Computed values

WC gives RbIrS$_2$ in R-3m an electron effective mass of 0.36 m_e.
DFT (PBEsol) predicts that Sr$_2$PtPd$_3$ in R-3m has a resistivity times mean free path, ρλ (in the basal plane) of 20.64 10⁻¹⁶ Ω m², a resistivity times mean free path, ρλ (along c) of 12.83 10⁻¹⁶ Ω m², a Poisson's ratio (Hill average) of 0.323, a longitudinal speed of sound in a polycrystal of 4.083 km/s, a transverse speed of sound in a polycrystal of 2.089 km/s and an elastic Debye temperature of 258.7 K.
RPA@r2SCAN gives Sc2Si in P-3m1 a formation energy of -0.14 eV/atom.
HSE06 hybrid DFT predicts that VRuF6 in R-3 (remark: without LO-TO splitting) has a highest zone-center phonon of 640 cm-1.
DFT (PBEsol) gives ordered Sn$_{0.25}$Si$_{0.75}$O$_2$ in P2/m a lowest optical phonon at the zone centre (negative if imaginary) of 171.6 cm⁻¹, a mean lattice thermal conductivity at 300 K of 29.03 W/(m K) and a mean lattice thermal conductivity at 300 K with a single isotope of each element of 29.86 W/(m K).
DFT (PBEsol) predicts that Sn3GeSe4 in Cm (at 1.5 GPa) has a volume of 28.3 Å³/atom.
r2SCAN meta-GGA predicts that BaCa$_3$MgTe$_5$ in Cm has a hole mass (harmonic mean over directions) of 0.382 m_e, a shear modulus (Hill average) of 20.76 GPa, a Young's modulus (Hill average) of 51.95 GPa, a Poisson's ratio (Hill average) of 0.251 and a longitudinal speed of sound in a polycrystal of 3.701 km/s.
DFT (PBEsol) gives AgCu$_2$Sn$_2$ in P-6m2 a lowest optical phonon at the zone centre (negative if imaginary) of -49.41 cm⁻¹.
PBEsol+U gives Zn3AsI3 in Pm a hole mass (harmonic mean over directions) of 0.309 m_e.
r2SCAN+D3(BJ) predicts that SO$_2$Cl$_2$ (sulfuryl chloride) in Fdd2 has a calculated smallest direct gap of 4.362 eV.
DFT (PBEsol) predicts that ordered TiTa$_{0.5}$Nb$_{0.5}$C$_2$ in Pmmm (remark: without LO-TO splitting) has a highest zone-center phonon of 715 cm-1.
r2SCAN meta-GGA gives GaVO4 in C2/m a lowest optical phonon at the zone centre (negative if imaginary) of 98.80 cm⁻¹, a mean lattice thermal conductivity at 300 K of 5.188 W/(m K) and a mean lattice thermal conductivity at 300 K with a single isotope of each element of 5.194 W/(m K).